Sc4In2AlN7 (No. 44), neutral Al-on-In antisite (site 1 of 2), pure-element reservoirs, 28-atom supercell; DFT (LDA) (remark: doubtful: it includes the strain energy of another functional's geometry); ΔE_f: -2.50 eV